formula	symmetry	system	functional	result
BaMgBiF	P4/nmm	Al substitutional on Mg ($\mathrm{Al_{Mg}}$), at the allowed chemical potentials that minimize its formation energy	r2SCAN+rVV10 with HSE06 band edges	defect formation energy at the valence band maximum (q = +1) -0.52 eV; defect formation energy at the valence band maximum (q = 0) 0.96 eV
Y3Cu3Sb4	I-43d	interstitial Y	r2SCAN with HSE06 band edges	triple donor level (3+/2+) above E$_{v}$ 0.41 eV; triple donor level (3+/2+) below E$_{c}$ 0.21 eV
AgIn$_{0.367}$Al$_{0.633}$O$_{2}$	R-3m	disordered solid solution	HSE06	computed electronic band gap 2.33 eV
antifluorite Mg$_{2}$Ge	-	Sc substitutional on Mg ($\mathrm{Sc_{Mg}}$)	HSE06	donor level (1+/0) above E$_{v}$ 0.51 eV; donor level (1+/0) below E$_{c}$ 0.00 eV
CsCdP$_{3}$O$_{9}$	Pnma	Cd antisite on the Cs site ($\mathrm{Cd_{Cs}}$), at the allowed chemical potentials that minimize its formation energy	r2SCAN with HSE06 band edges	formation energy ΔE$_{f}$ with the Fermi level at the center of the bandgap 1.37 eV
MgZn$_{3}$Se$_{4}$	I-42m	Pm substitutional on Zn ($\mathrm{Pm_{Zn}}$), 4d site at (0, 0.5, 0.25), at the chemical potential limit giving the lowest defect formation energy	r2SCAN with HSE06 band edges	defect formation energy at the valence band maximum (q = +1) -0.27 eV; defect formation energy at the valence band maximum (q = 0) 2.38 eV; defect formation energy at the valence band maximum (q = -1) 5.50 eV
Ba3Nb2O2(PO4)4	P-1	F on O's site, site 2i at 0.23 0.57 0.6	r2SCAN with HSE06 band edges	0–0 transition energy for hole capture starting from charge state 0 3.47 eV; reorganization energy for hole capture by the q = 0 defect 1.13 eV; average phonon energy for hole capture in charge state 0 96 meV; S (Huang–Rhys, lower bound) for h⁺ capture at q = 0 11.8; classical barrier for nonradiative hole capture in charge state 0 1.21 eV; emission peak energy for radiative hole capture in charge state 0 2.34 eV
Cu$_{3}$Sn(110) slab	Pm-3m	terminated by a half-occupied layer of Cu over CuSn	r2SCAN	workfunction 4.40 eV
YAlGeO$_{5}$(100) slab	Pbam	terminated by a half-occupied layer of Al$_{2}$O$_{2}$ over 2 O, from the bulk band edges	HSE06	ionization potential 7.26 eV
Fe10Si	C2/m	(010) surface, ending in Fe10Si over Fe10Si	r2SCAN	workfunction 4.77 eV
SrS$_{3}$(010) slab	Aea2	terminated by S over SrS, from the bulk band edges	HSE06	ionization potential 5.34 eV
KBH$_{4}$	P4$_{2}$/nmc	Dy substitutional on K ($\mathrm{Dy_{K}}$), reservoirs: phases into which the host would decompose	r2SCAN with HSE06 band edges	defect formation energy at the valence band maximum (q = +2) -5.59 eV; defect formation energy at the valence band maximum (q = +1) -0.83 eV; defect formation energy at the valence band maximum (q = 0) 5.14 eV; defect formation energy at the valence band maximum (q = -1) 12.28 eV; defect formation energy at the valence band maximum (q = -2) 20.26 eV